First-principles data

According to r²SCAN, ScGa2AlO6 [R3, rhombohedral] has an E_form of -2.79 eV per atom.
According to r²SCAN, PtNi3GeSi3 [Pm, monoclinic] (+1% uniaxial strain along [100]) has an atomic volume of 13.1 Å^3/atom.